Relaxed structures from a DFT study of these cases:
- N on O's site with added H near the interface of amorphous HfO2 on amorphous In2O3
- N on O's site near the interface of amorphous HfO2 on amorphous In2O3

They can include metastable forms and reference structures, such as a clean host or a free molecule. Learned potentials proposed many of the starting structures, and made any amorphous part.

A periodic cell (HHf40In52NO157, charge +6), relaxed in HSE06:
251
Lattice="11 0 0 0 11 0 0 0 26.2338" pbc="T T T"
O 10.825 9.508 0.018
Hf 5.486 5.509 0.218
Hf 7.704 8.15 0.271
O 5.77 9.485 0.317
In 1.804 5.592 0.402
O 10.789 4.594 0.494
O 3.786 6.429 0.523
O 9.479 7.142 0.518
In 9.803 0.269 0.589
O 1.037 0.841 0.585
O 7.692 0.863 0.721
O 2.625 3.645 0.951
In 4.196 8.309 1.246
O 2.597 9.621 1.164
In 5.694 0.349 1.418
In 0.731 2.87 1.485
O 3.745 1.284 1.619
O 6.415 7.175 1.586
O 8.583 9.398 1.74
O 9.918 1.918 1.918
In 7.924 2.738 1.936
In 10.708 8.524 1.924
O 5.542 4.57 1.972
O 1.108 6.94 2.061
In 10.175 5.631 2.306
In 2.087 0.168 2.448
O 6.07 2.022 2.662
In 4.17 3.096 2.683
O 0.817 4.532 2.952
O 8.392 4.63 2.98
In 6.642 5.865 3.17
O 4 7.558 3.218
O 0.221 10.157 3.197
O 5.596 10.205 3.335
O 1.306 1.873 3.404
In 7.46 9.23 3.43
O 9.867 7.344 3.57
In 2.218 6.385 3.736
O 8.27 1.87 3.948
In 10.284 1.349 3.994
O 3.358 4.53 4.134
O 7.161 7.471 4.435
O 2.689 10.578 4.539
In 6.328 1.016 4.593
In 4.127 9.059 4.617
O 4.312 2.106 4.685
In 1.455 3.57 4.7
In 8.285 3.635 5.038
O 7.84 10.429 5.041
O 6.336 5.021 5.061
O 10.394 3.253 5.189
In 0.862 9.595 5.15
O 2.237 7.969 5.294
In 9.165 7.367 5.485
O 1.224 5.547 5.625
In 4.732 3.875 5.719
O 10.691 0.353 5.782
In 3.223 0.899 6.104
O 6.782 2.569 6.11
O 8.852 5.365 6.117
In 6.096 6.793 6.231
O 5.184 0.115 6.345
O 4.789 8.366 6.456
O 10.421 8.756 6.466
O 1.95 2.529 6.566
In 8.988 10.354 6.716
In 10.779 4.69 6.96
H 8.317 5.328 6.959
In 2.508 6.638 6.993
O 7.737 7.91 6.993
O 4.478 5.618 7.076
In 0.342 1.432 7.548
O 1.947 10.887 7.634
In 6.104 1.474 7.732
O 4.509 2.948 7.674
O 9.934 2.959 7.81
In 5.731 9.522 7.911
O 7.461 10.813 8.136
O 1.577 4.944 8.186
O 10.097 6.301 8.257
O 7.501 5.133 8.387
O 10.155 10.869 8.505
O 1.685 7.603 8.614
In 2.768 3.426 8.723
In 0.401 9.167 8.656
In 5.621 4.512 8.79
In 8.261 7.137 8.871
O 4.725 0.108 9.042
O 6.203 7.898 9.216
In 8.667 3.493 9.32
O 1.408 2.043 9.467
O 6.662 2.561 9.459
In 2.684 0.287 9.655
In 0.601 5.986 9.705
O 9.44 8.627 9.865
O 4.088 4.443 10.045
In 8.617 10.764 10.04
O 10.21 4.471 10.354
O 1.468 9.847 10.436
O 9.218 1.89 10.732
In 5.587 1.11 10.804
O 6.637 10.223 10.898
In 0.259 2.857 11.093
In 5.595 8.374 11.119
O 7.786 6.601 11.228
O 3.594 1.339 11.264
O 7.382 4.533 11.305
O 3.789 7.331 11.328
O 1.703 4.645 11.469
O 0.571 7.122 11.464
In 3.676 5.327 11.905
N 7.771 5.555 11.886
In 9.81 8.288 11.915
In 2.089 8.53 11.888
O 9.025 10.269 12.074
O 6.665 1.338 12.509
In 8.238 2.633 12.48
O 0.903 1.827 12.789
In 0.429 5.536 12.945
In 3.019 2.314 13.042
O 4.495 3.772 13.058
O 9.979 4 13.109
O 5.907 8.697 13.125
In 7.136 10.38 13.198
O 0.292 9.111 13.298
O 9.66 6.939 13.473
O 3.204 9.127 13.482
In 10.27 10.897 13.646
O 9.277 1.673 14.048
O 4.022 6.107 14.135
O 7.28 3.548 14.216
O 1.567 4.051 14.219
In 8.588 5.309 14.204
O 3.664 1.069 14.552
Hf 0.125 2.724 14.648
O 8.883 9.47 14.64
O 6.695 6.009 14.702
Hf 4.563 8.142 14.708
O 0.812 6.48 14.804
In 2.286 10.487 14.751
Hf 5.365 4.364 14.854
O 6.922 0.371 15.126
O 0.558 0.625 15.143
Hf 10.541 8.097 15.172
Hf 2.47 5.57 15.572
Hf 7.929 2.171 15.703
O 9.598 3.751 15.685
O 1.261 8.945 15.707
O 6.248 8.486 15.768
O 3.585 3.876 15.891
O 3.91 9.798 15.999
Hf 4.917 0.639 16.199
O 5.909 2.632 16.235
O 9.057 6.412 16.164
O 3.388 7.266 16.296
Hf 8.087 10.04 16.504
O 9.175 0.813 16.585
O 0.845 2.549 16.606
Hf 7.017 6.865 16.598
O 5.619 5.345 16.803
O 10.007 9.226 16.904
Hf 0.124 0.834 17.441
Hf 9.315 4.732 17.439
O 1.815 5.099 17.402
Hf 2.283 8.572 17.404
O 6.281 10.757 17.466
O 3.621 1.165 17.586
O 8.021 3.193 17.554
Hf 2.571 3.15 17.666
O 7.789 8.372 17.778
O 1.467 10.418 17.937
Hf 6.214 3.97 18.07
O 0.694 7.494 18.098
O 7.622 5.605 18.314
O 4.394 3.383 18.58
O 10.643 4.478 18.808
O 8.511 10.363 18.812
O 1.51 1.718 18.926
Hf 9.965 8.621 18.891
O 10.094 1.574 19.055
Hf 6.579 9.691 19.132
O 3.211 9.083 19.171
Hf 2.931 0.173 19.397
Hf 1.24 5.851 19.379
O 5.84 7.846 19.386
O 3.155 6.32 19.593
O 2.142 3.914 19.651
O 9.019 7.219 19.923
O 4.979 10.744 19.909
O 6.093 4.476 20.123
Hf 0.245 2.942 20.159
Hf 7.113 6.418 20.299
O 10.495 9.927 20.305
Hf 8.953 0.583 20.443
Hf 4.079 3.657 20.547
Hf 4.025 7.721 20.529
O 7.214 1.792 20.624
O 0.457 7.46 20.605
O 3.659 1.692 20.815
O 7.203 10.218 21.065
O 0.291 4.911 21.193
O 1.935 10.736 21.207
O 8.441 5.117 21.282
O 9.599 2.458 21.366
Hf 5.639 0.767 21.549
O 5.45 6.709 21.56
Hf 7.456 3.486 21.847
Hf 9.905 6.522 21.841
Hf 0.842 9.1 21.764
O 1.1 2.455 21.993
O 3.205 4.729 21.999
O 7.807 7.55 22.053
O 2.768 8.078 22.066
O 5.378 2.841 22.171
O 9.312 0.102 22.397
O 10.008 8.497 22.675
O 4.262 10.91 22.739
Hf 2.493 1.056 22.807
Hf 8.052 9.536 22.905
Hf 1.333 4.428 23.001
O 6.462 4.799 23.185
O 0.685 6.463 23.17
Hf 10.257 1.741 23.281
Hf 6.452 6.821 23.428
O 6.779 0.327 23.515
O 8.255 2.847 23.562
Hf 4.456 4.358 23.6
O 6.159 8.847 23.67
O 0.83 0.547 23.81
O 3.001 2.805 23.804
O 9.288 6.224 23.948
O 1.134 8.999 23.86
Hf 2.603 7.303 24.016
O 10.84 3.58 24.059
O 4.566 6.387 24.086
O 2.47 5.207 24.517
Hf 5.004 10.304 24.545
Hf 10.464 7.823 24.699
O 8.576 8.923 24.829
O 3.133 0.42 24.875
O 9.334 1.089 24.994
O 3.494 8.901 24.991
Hf 7.404 1.724 25.064
In 9.32 4.545 25.156
O 6.916 6.553 25.432
O 4.951 3.842 25.49
Hf 1.732 10.127 25.537
O 5.465 1.101 25.601
O 1.232 7.312 25.609
In 3.529 2.227 25.866
O 7.817 3.533 26.173

A periodic cell (HHf40In52NO157, charge +5, net moment 1 μB), relaxed in HSE06:
251
Lattice="11 0 0 0 11 0 0 0 26.2338" pbc="T T T"
Hf 5.322 5.529 0.1
O 10.891 9.479 0.052
Hf 7.713 8.218 0.261
O 5.78 9.518 0.287
O 9.478 7.204 0.363
O 1.06 0.819 0.541
In 9.761 0.171 0.598
O 3.745 6.564 0.607
O 7.674 0.835 0.726
O 2.581 3.712 0.845
O 10.706 4.618 0.786
In 1.736 5.74 0.793
O 2.793 9.769 1.127
In 0.751 2.794 1.265
In 5.653 0.393 1.379
In 4.277 8.374 1.459
O 3.741 1.394 1.603
O 9.916 1.908 1.835
O 8.664 9.396 1.768
In 7.931 2.725 1.909
O 5.469 4.698 1.911
O 6.512 7.518 1.852
In 10.664 8.422 1.969
O 1.429 7.395 2.175
In 2.111 0.197 2.454
O 6.084 2.072 2.636
In 4.208 3.148 2.701
O 1.256 4.913 2.9
In 10.207 5.211 2.895
O 8.221 4.59 2.988
O 1.321 2.018 3.249
In 6.542 5.908 3.195
O 0.206 10.226 3.179
In 7.313 9.104 3.332
O 5.544 10.242 3.268
O 4.172 7.63 3.456
O 9.947 7.165 3.629
In 10.324 1.408 3.879
In 2.325 6.576 3.863
O 8.288 1.86 3.985
O 3.526 4.54 4.227
In 6.342 0.959 4.527
O 7.178 7.426 4.544
O 2.664 10.666 4.528
O 10.376 3.631 4.555
In 1.566 3.67 4.614
O 4.362 2.045 4.663
In 4.167 9.198 4.851
O 7.78 10.326 4.963
In 8.239 3.631 5.074
O 6.388 4.957 5.091
In 0.853 9.698 5.142
O 2.248 8.112 5.414
In 9.13 7.417 5.511
O 10.624 0.475 5.723
O 1.377 5.607 5.685
In 4.809 3.771 5.794
In 3.206 1 6.125
O 6.74 2.474 6.127
O 8.959 5.367 6.124
O 5.105 10.846 6.232
O 1.766 2.578 6.405
In 6.157 6.657 6.351
O 10.394 8.836 6.43
O 4.671 8.095 6.624
In 8.953 10.433 6.629
In 10.918 4.839 7.005
H 8.431 5.323 6.97
In 2.71 6.74 7.073
O 7.733 7.868 7.082
O 4.643 5.384 7.27
In 0.327 1.463 7.529
O 4.251 2.531 7.538
O 9.913 3.05 7.525
O 1.932 10.941 7.562
In 6.018 1.331 7.693
In 5.753 9.367 7.952
O 7.433 10.756 8.087
O 1.728 5 8.215
O 7.599 5.102 8.334
O 10.223 6.439 8.278
O 10.14 10.889 8.445
In 0.316 9.093 8.625
O 1.769 7.657 8.662
In 2.84 3.425 8.761
In 5.791 4.54 9.038
In 8.31 7.082 8.963
O 4.728 10.979 8.996
In 8.73 3.448 9.222
O 6.179 7.741 9.21
O 1.413 2.055 9.428
O 6.631 2.505 9.353
In 2.665 0.25 9.568
In 0.72 5.997 9.744
O 9.476 8.662 9.856
In 8.637 10.747 10.013
O 4.155 4.326 10.121
O 10.339 4.404 10.139
O 1.442 9.842 10.402
O 9.226 1.871 10.639
In 5.605 0.983 10.729
O 6.679 10.117 10.844
In 0.279 2.871 11.103
O 7.415 4.459 11.133
O 3.617 1.263 11.179
O 7.73 6.672 11.161
In 5.771 8.17 11.17
O 3.85 7.274 11.334
O 1.716 4.691 11.466
O 0.591 7.144 11.484
N 7.753 5.528 11.848
In 2.156 8.524 11.812
In 9.809 8.282 11.915
In 3.685 5.301 11.959
O 9.02 10.261 12.07
O 6.669 1.298 12.424
In 8.191 2.67 12.365
O 0.977 1.857 12.771
In 3.084 2.204 12.968
O 10.011 3.979 12.995
In 0.436 5.56 12.979
O 4.466 3.725 13.086
O 5.896 8.698 13.151
In 7.13 10.368 13.181
O 0.266 9.115 13.34
O 9.671 6.931 13.474
O 3.177 9.077 13.479
In 10.212 10.875 13.686
O 9.26 1.693 13.965
In 8.513 5.311 14.031
O 7.249 3.532 14.149
O 4.022 6.085 14.154
O 1.514 4.107 14.252
O 3.66 1.008 14.523
Hf 0.123 2.728 14.611
O 8.838 9.45 14.647
O 6.686 5.991 14.717
Hf 4.556 8.135 14.728
In 2.252 10.44 14.737
O 0.821 6.518 14.828
Hf 5.349 4.348 14.865
O 6.907 0.372 15.102
O 0.551 0.626 15.12
Hf 10.526 8.09 15.187
Hf 7.924 2.18 15.637
O 9.583 3.769 15.602
Hf 2.456 5.568 15.59
O 6.242 8.469 15.787
O 1.243 8.942 15.755
O 3.564 3.864 15.897
O 3.903 9.787 15.987
Hf 4.899 0.629 16.188
O 5.902 2.63 16.201
O 9.067 6.436 16.158
O 3.378 7.265 16.315
O 9.166 0.819 16.537
Hf 8.061 10.045 16.505
O 0.818 2.546 16.595
Hf 7.037 6.847 16.594
O 5.616 5.338 16.812
O 9.989 9.253 16.911
Hf 0.11 0.823 17.429
Hf 9.331 4.733 17.38
O 1.797 5.098 17.411
Hf 2.268 8.553 17.443
O 8.024 3.201 17.489
O 6.258 10.747 17.453
O 3.597 1.155 17.567
Hf 2.554 3.139 17.658
O 7.772 8.37 17.795
O 1.46 10.407 17.953
Hf 6.225 3.962 18.065
O 0.667 7.495 18.135
O 7.638 5.592 18.304
O 4.393 3.368 18.556
O 10.622 4.471 18.795
O 8.485 10.377 18.803
O 1.492 1.706 18.92
Hf 9.931 8.624 18.892
O 10.081 1.564 19.041
Hf 6.556 9.69 19.135
O 3.205 9.064 19.215
Hf 2.913 0.158 19.405
Hf 1.219 5.842 19.404
O 5.825 7.849 19.447
O 2.128 3.899 19.637
O 3.137 6.321 19.605
O 9.014 7.209 19.927
O 4.972 10.771 19.887
O 6.083 4.483 20.106
Hf 0.23 2.939 20.154
Hf 7.105 6.414 20.31
O 10.467 9.908 20.316
Hf 8.943 0.584 20.44
Hf 4.068 3.635 20.522
O 7.203 1.785 20.6
Hf 4.015 7.685 20.593
O 0.458 7.443 20.659
O 3.619 1.68 20.821
O 7.188 10.216 21.059
O 0.284 4.902 21.191
O 1.918 10.709 21.211
O 9.584 2.464 21.35
O 8.426 5.116 21.298
Hf 5.628 0.759 21.549
O 5.458 6.681 21.635
Hf 7.456 3.466 21.839
Hf 0.827 9.083 21.803
O 3.187 4.713 21.947
Hf 9.881 6.523 21.867
O 1.054 2.454 22.018
O 7.806 7.555 22.044
O 5.369 2.837 22.135
O 2.741 8.014 22.121
O 9.302 0.115 22.395
O 9.993 8.5 22.696
O 4.255 10.877 22.716
Hf 2.483 1.042 22.801
Hf 8.04 9.545 22.905
Hf 1.306 4.423 23.03
O 6.48 4.76 23.212
O 0.566 6.406 23.239
Hf 10.237 1.751 23.295
O 6.762 0.292 23.499
O 8.234 2.745 23.507
Hf 4.433 4.369 23.546
Hf 6.57 6.761 23.491
O 6.184 8.79 23.706
O 0.818 0.519 23.792
O 2.99 2.803 23.772
O 1.128 8.944 23.912
O 9.112 6.253 23.971
Hf 2.595 7.27 24.098
O 10.808 3.604 24.154
O 4.66 6.347 24.223
O 2.542 5.208 24.417
Hf 5.009 10.271 24.542
Hf 10.44 7.83 24.749
O 3.138 0.433 24.839
O 8.585 9.034 24.845
O 9.345 1.063 25.012
O 3.487 8.902 24.958
Hf 7.418 1.714 25.056
In 9.37 4.679 25.333
O 4.945 3.818 25.439
Hf 1.767 10.132 25.547
O 5.464 1.108 25.568
O 6.875 6.576 25.592
O 1.192 7.179 25.643
In 3.532 2.246 25.83
O 7.862 3.498 26.14

A periodic cell (HHf40In52NO157, charge +5, net moment 1 μB), relaxed in HSE06:
251
Lattice="11 0 0 0 11 0 0 0 26.2338" pbc="T T T"
O 10.877 9.53 0.006
Hf 5.433 5.419 0.157
O 9.531 7.228 0.307
Hf 7.757 8.223 0.268
O 5.794 9.486 0.311
O 10.96 4.543 0.394
O 1.098 0.897 0.547
In 1.73 5.67 0.537
In 9.803 0.235 0.632
O 3.806 6.418 0.56
O 7.703 0.906 0.761
O 2.729 3.674 0.99
O 2.657 9.698 1.109
In 4.173 8.34 1.169
In 5.734 0.366 1.428
In 0.763 2.913 1.419
O 3.807 1.29 1.631
O 8.715 9.474 1.716
O 9.953 1.94 1.905
O 6.803 7.485 1.933
In 10.692 8.377 1.893
In 7.984 2.784 1.97
O 5.637 4.673 1.968
O 1.341 7.139 2.092
In 2.104 0.189 2.413
O 6.123 2.075 2.688
In 4.249 3.124 2.665
O 1.005 4.647 2.906
O 8.403 4.592 3.085
O 0.228 10.189 3.107
In 6.73 5.896 3.248
O 4.169 7.593 3.168
O 1.373 1.923 3.345
O 5.678 10.245 3.338
In 7.471 9.08 3.355
In 10.271 5.407 3.644
In 2.427 6.411 3.667
O 9.969 7.494 3.778
In 10.347 1.384 3.939
O 8.324 1.868 4.036
O 3.496 4.551 4.112
O 2.688 10.545 4.486
In 6.41 0.965 4.574
In 4.198 9.086 4.575
O 4.33 2.105 4.71
In 1.645 3.55 4.663
O 7.158 7.464 4.655
O 10.489 3.372 4.926
In 0.804 9.502 4.997
O 7.893 10.278 5.033
O 6.404 4.949 5.131
In 8.255 3.632 5.201
O 2.252 7.973 5.213
O 1.239 5.529 5.506
O 10.79 0.411 5.739
O 9.215 5.473 5.663
In 9.022 7.51 5.719
In 4.785 3.829 5.79
In 3.235 0.833 6.043
O 6.818 2.456 6.155
O 5.204 0.063 6.292
In 6.034 6.666 6.352
O 4.781 8.323 6.392
O 10.42 8.85 6.528
O 2.054 2.538 6.552
In 9.068 10.548 6.665
In 10.773 4.736 6.881
In 2.487 6.646 6.885
O 4.32 5.59 6.955
O 7.529 7.792 7.357
In 0.443 1.446 7.549
O 9.93 2.923 7.601
O 1.997 10.901 7.623
In 6.084 1.402 7.751
O 4.649 2.984 7.79
In 5.776 9.482 7.787
O 1.576 4.934 8.102
O 7.495 10.762 8.092
O 10.233 6.356 8.162
O 7.527 4.942 8.427
O 10.205 10.907 8.507
In 2.84 3.482 8.636
O 1.777 7.606 8.578
In 0.401 9.124 8.601
O 4.752 0.069 8.981
In 8.422 6.819 8.966
H 4.416 7.612 9.127
In 5.822 4.242 9.248
O 5.337 7.902 9.167
In 8.77 3.369 9.251
O 1.491 2.083 9.45
O 6.761 2.314 9.543
In 2.703 0.263 9.619
In 0.716 5.978 9.677
O 9.475 8.547 9.814
In 8.653 10.685 9.989
O 4.054 4.462 10.094
O 10.273 4.469 10.2
O 1.475 9.815 10.402
O 9.315 1.873 10.711
In 5.635 0.808 10.79
O 6.719 9.954 10.775
O 7.347 6.615 10.959
In 0.299 2.893 11.082
O 7.274 4.404 11.199
In 5.687 8.161 11.238
O 3.658 1.137 11.288
O 0.61 7.124 11.439
O 3.779 7.272 11.415
O 1.67 4.661 11.459
N 7.539 5.553 11.786
In 9.875 8.307 11.859
In 2.122 8.544 11.892
In 3.627 5.288 11.986
O 9.064 10.259 12.028
O 6.74 1.17 12.445
In 8.19 2.629 12.385
O 0.952 1.849 12.773
In 0.394 5.561 12.943
In 3.075 2.181 12.991
O 9.946 4.023 13.028
O 4.45 3.712 13.085
O 5.897 8.711 13.195
O 0.3 9.124 13.296
In 7.218 10.297 13.272
O 9.619 6.972 13.406
O 3.195 9.111 13.522
In 10.291 10.926 13.598
O 9.269 1.689 13.98
In 8.464 5.349 13.983
O 7.238 3.537 14.145
O 1.498 4.115 14.233
O 4.005 6.081 14.162
O 3.666 1.029 14.57
Hf 0.112 2.743 14.625
O 8.863 9.509 14.621
O 6.658 6.013 14.706
O 0.79 6.527 14.782
Hf 4.549 8.141 14.762
In 2.27 10.464 14.795
Hf 5.331 4.357 14.87
O 6.917 0.384 15.143
O 0.552 0.633 15.119
Hf 10.512 8.107 15.161
O 9.582 3.747 15.63
Hf 2.426 5.574 15.575
Hf 7.93 2.197 15.653
O 1.232 8.935 15.736
O 6.247 8.489 15.8
O 3.552 3.883 15.895
O 3.904 9.789 16.035
O 9.057 6.437 16.116
Hf 4.915 0.644 16.213
O 5.9 2.645 16.212
O 3.357 7.264 16.314
Hf 8.074 10.073 16.526
O 9.172 0.838 16.557
O 0.832 2.554 16.587
Hf 7.041 6.86 16.597
O 5.619 5.351 16.807
O 9.983 9.239 16.887
Hf 0.114 0.847 17.435
Hf 9.328 4.743 17.376
O 1.775 5.104 17.397
Hf 2.256 8.562 17.439
O 8.02 3.212 17.505
O 6.266 10.758 17.476
O 3.612 1.178 17.586
Hf 2.555 3.156 17.666
O 7.789 8.376 17.795
O 1.467 10.426 17.922
Hf 6.224 3.981 18.07
O 0.656 7.5 18.118
O 7.641 5.609 18.297
O 4.39 3.4 18.558
O 10.617 4.482 18.79
O 8.491 10.386 18.79
O 1.492 1.721 18.916
Hf 9.925 8.626 18.88
O 10.08 1.58 19.04
Hf 6.561 9.69 19.141
O 3.183 9.075 19.206
Hf 2.916 0.172 19.403
Hf 1.212 5.851 19.397
O 5.824 7.846 19.406
O 2.128 3.915 19.637
O 3.135 6.324 19.583
O 9.011 7.223 19.929
O 4.965 10.751 19.897
O 6.082 4.496 20.108
Hf 0.227 2.951 20.158
Hf 7.107 6.425 20.312
O 10.478 9.925 20.283
Hf 8.936 0.6 20.434
Hf 4.068 3.659 20.529
O 7.194 1.802 20.596
O 0.458 7.446 20.634
Hf 4.021 7.693 20.557
O 3.641 1.696 20.802
O 7.192 10.234 21.047
O 0.286 4.917 21.182
O 1.917 10.741 21.201
O 9.578 2.469 21.345
O 8.423 5.124 21.294
Hf 5.626 0.772 21.544
O 5.461 6.703 21.605
Hf 7.446 3.48 21.845
Hf 0.832 9.098 21.758
Hf 9.879 6.531 21.866
O 1.081 2.459 21.987
O 3.191 4.732 21.969
O 7.796 7.566 22.041
O 5.358 2.855 22.143
O 2.756 8.041 22.078
O 9.304 0.116 22.379
O 10 8.516 22.659
O 4.251 10.896 22.713
Hf 2.478 1.063 22.806
Hf 8.041 9.552 22.9
Hf 1.304 4.432 23.018
O 6.47 4.777 23.222
O 0.591 6.438 23.227
Hf 10.22 1.754 23.294
O 6.755 0.312 23.496
O 8.204 2.749 23.51
Hf 6.535 6.786 23.484
Hf 4.428 4.366 23.571
O 6.173 8.814 23.685
O 0.82 0.568 23.817
O 2.967 2.817 23.802
O 1.159 9.01 23.836
O 9.131 6.279 23.946
O 10.741 3.632 23.986
Hf 2.617 7.299 24.043
O 4.619 6.357 24.141
O 2.491 5.223 24.48
Hf 5.029 10.309 24.526
Hf 10.458 7.866 24.707
O 3.154 0.425 24.835
O 8.594 9.041 24.811
O 9.338 1.098 25.027
O 3.524 8.888 24.996
Hf 7.415 1.754 25.092
In 9.401 4.682 25.286
O 4.966 3.766 25.444
Hf 1.733 10.147 25.518
O 5.487 1.082 25.601
O 6.84 6.616 25.587
O 1.26 7.341 25.604
In 3.504 2.203 25.88
O 7.859 3.562 26.167

A periodic cell (HHf40In52NO157, charge +4, net moment 2 μB), relaxed in HSE06:
251
Lattice="11 0 0 0 11 0 0 0 26.2338" pbc="T T T"
O 10.856 9.506 0.032
Hf 7.711 8.153 0.235
Hf 5.623 5.46 0.331
O 9.512 7.184 0.299
O 5.788 9.469 0.312
O 10.984 4.541 0.394
In 1.805 5.65 0.462
O 3.909 6.402 0.516
In 9.798 0.239 0.638
O 1.025 0.818 0.61
O 7.693 0.895 0.753
O 2.679 3.647 0.998
O 2.728 9.632 1.159
In 4.261 8.259 1.34
In 5.692 0.332 1.416
In 0.718 2.881 1.43
O 3.74 1.244 1.61
O 6.526 7.128 1.622
O 8.629 9.363 1.694
O 9.88 1.949 1.949
In 10.716 8.286 1.877
In 7.903 2.806 2.02
O 1.444 7.093 2.049
O 5.563 4.577 2.107
In 2.085 0.115 2.476
O 6.07 1.998 2.668
In 4.177 3.039 2.659
O 0.881 4.605 2.925
O 0.199 10.09 3.093
O 8.187 4.618 3.164
O 1.286 1.859 3.348
O 4.261 7.453 3.346
In 7.471 9.188 3.349
O 5.608 10.167 3.292
In 6.367 5.979 3.422
In 10.107 5.335 3.59
In 2.367 6.343 3.707
O 9.992 7.426 3.731
In 10.241 1.38 3.987
O 8.215 1.9 4.075
O 3.44 4.444 4.11
O 7.106 7.567 4.485
O 2.643 10.469 4.549
In 6.309 0.9 4.57
O 4.282 1.94 4.642
In 1.55 3.515 4.622
In 4.214 8.983 4.816
O 10.376 3.332 4.968
In 0.742 9.447 5.008
O 7.852 10.368 5.002
In 8.1 3.647 5.234
O 2.225 7.937 5.203
O 6.301 5.005 5.356
O 1.233 5.495 5.513
O 9.173 5.447 5.641
In 8.88 7.46 5.606
O 10.649 0.356 5.76
In 4.755 3.636 5.757
In 3.165 0.809 6.106
O 6.638 2.391 6.194
O 5.073 10.675 6.234
O 1.79 2.512 6.461
O 10.334 8.761 6.491
O 4.6 7.884 6.641
In 8.961 10.406 6.701
In 10.72 4.651 6.807
In 2.506 6.631 6.874
O 4.029 5.147 7.054
In 5.918 6.265 7.08
O 7.554 7.778 7.208
In 0.27 1.444 7.539
O 4.177 2.259 7.477
O 1.833 10.847 7.629
In 5.95 1.244 7.803
O 9.821 2.966 7.754
In 5.683 9.258 7.875
O 7.392 10.701 8.096
O 1.346 4.982 8.166
In 2.785 3.561 8.27
O 9.639 5.75 8.408
O 1.595 7.615 8.429
O 10.057 10.882 8.548
O 7.052 5.063 8.556
In 0.474 9.302 8.577
In 8.093 7.027 9.108
O 4.68 10.813 9.069
O 5.972 7.654 9.201
O 1.488 2.077 9.301
In 8.988 3.928 9.405
In 0.355 6.279 9.513
In 2.7 0.318 9.575
O 6.495 2.06 9.663
O 4.014 4.433 9.73
O 9.995 8.095 9.755
In 8.482 0.099 9.988
In 5.97 4.047 9.97
O 1.511 9.852 10.402
O 9.359 1.966 10.593
O 10.624 4.599 10.625
O 6.766 10.034 10.843
In 5.471 0.675 10.947
In 0.413 2.706 10.973
O 7.7 4.207 11.198
In 3.222 5.604 11.187
In 5.905 8.134 11.231
O 7.815 7.092 11.309
O 3.536 1.165 11.351
O 1.345 6.661 11.402
O 3.942 7.479 11.427
O 2.08 3.95 11.802
In 9.589 8.283 11.764
In 2.132 8.588 11.898
O 9.057 10.314 11.976
N 5.079 4.466 12.216
In 8.281 2.517 12.372
O 6.724 1.174 12.508
O 0.744 1.621 12.749
In 0.476 5.263 12.791
In 8.263 5.42 12.902
In 2.815 2.309 12.989
O 4.775 3.529 12.974
O 9.922 3.909 13.092
O 0.231 8.982 13.062
O 9.814 6.781 13.188
O 5.999 8.684 13.281
In 7.283 10.339 13.361
In 10.438 10.908 13.443
O 3.162 9.197 13.557
H 6.769 7.239 13.934
O 9.214 1.586 14.008
O 7.253 3.754 14.143
O 1.532 3.925 14.31
O 4.232 6.075 14.334
O 7.065 6.394 14.352
O 1.005 6.468 14.497
O 3.635 1.186 14.551
Hf 0.045 2.659 14.691
Hf 4.494 8.195 14.803
O 8.964 9.419 14.752
Hf 5.421 4.482 14.944
Hf 10.606 7.891 14.894
In 2.286 10.56 14.87
O 0.507 0.58 15.117
O 6.976 0.455 15.185
Hf 2.497 5.552 15.521
Hf 7.95 2.36 15.62
O 9.648 3.708 15.707
O 1.122 8.906 15.655
O 3.681 3.911 15.834
O 6.15 8.396 15.876
O 3.927 9.886 16.022
Hf 4.968 0.741 16.19
O 5.954 2.728 16.228
O 9.378 6.585 16.164
O 3.273 7.325 16.283
Hf 7.358 7.029 16.517
O 9.191 1.088 16.594
O 0.906 2.492 16.595
O 5.948 5.468 16.593
Hf 8.254 10.303 16.613
O 10.216 9.877 17.248
Hf 9.427 4.81 17.339
O 1.809 5.119 17.333
Hf 2.207 8.627 17.395
O 6.281 10.784 17.446
Hf 0.106 0.799 17.501
O 8.047 3.325 17.539
O 3.751 1.314 17.628
Hf 2.571 3.153 17.675
O 8.056 8.502 17.697
O 1.721 10.565 17.755
Hf 6.304 4.129 18.058
O 0.653 7.557 18.11
O 7.729 5.759 18.248
O 4.416 3.658 18.498
O 10.668 4.523 18.778
Hf 10.021 8.717 18.934
O 8.4 10.546 18.874
O 1.531 1.734 18.954
O 10.112 1.624 19.103
O 3.184 9.11 19.149
Hf 6.552 9.781 19.149
O 5.897 7.909 19.315
Hf 2.972 0.224 19.388
Hf 1.238 5.897 19.385
O 2.149 3.954 19.616
O 3.154 6.361 19.574
O 4.973 10.768 19.939
O 9.002 7.358 19.968
O 6.169 4.562 20.085
Hf 0.258 2.995 20.169
Hf 7.157 6.512 20.296
O 10.531 10.034 20.307
Hf 8.924 0.696 20.485
Hf 4.117 3.746 20.508
Hf 4.035 7.775 20.493
O 7.203 1.884 20.637
O 0.459 7.541 20.587
O 3.729 1.781 20.731
O 7.169 10.298 21.099
O 0.318 4.986 21.158
O 1.976 10.805 21.196
O 8.468 5.196 21.279
O 9.595 2.555 21.386
O 5.474 6.787 21.495
Hf 5.64 0.85 21.581
Hf 0.869 9.171 21.77
Hf 7.468 3.573 21.871
Hf 9.909 6.6 21.866
O 1.125 2.53 21.981
O 3.209 4.753 21.97
O 2.779 8.144 22.014
O 7.801 7.615 22.078
O 5.38 2.931 22.158
O 9.291 0.184 22.418
O 10.017 8.579 22.66
O 4.253 0.009 22.754
Hf 2.46 1.115 22.837
Hf 8.041 9.61 22.919
Hf 1.33 4.49 23.003
O 0.716 6.534 23.134
O 6.449 4.88 23.164
Hf 10.217 1.829 23.326
Hf 6.408 6.893 23.413
O 6.766 0.397 23.543
O 8.199 2.855 23.564
Hf 4.44 4.423 23.611
O 6.143 8.917 23.654
O 0.796 0.634 23.793
O 3.006 2.852 23.82
O 1.161 9.082 23.843
O 9.32 6.293 23.933
O 4.509 6.474 23.933
O 10.773 3.699 23.984
Hf 2.599 7.353 23.99
O 2.484 5.255 24.506
Hf 4.994 10.351 24.555
Hf 10.465 7.911 24.705
O 8.568 9.032 24.822
O 3.102 0.458 24.89
O 3.512 8.942 24.945
O 9.344 1.18 25.06
Hf 7.406 1.802 25.119
In 9.409 4.732 25.32
O 6.879 6.591 25.401
O 4.995 3.884 25.49
O 5.461 1.139 25.624
O 1.267 7.38 25.597
Hf 1.769 10.107 25.6
In 3.542 2.259 25.879
O 7.817 3.648 26.227
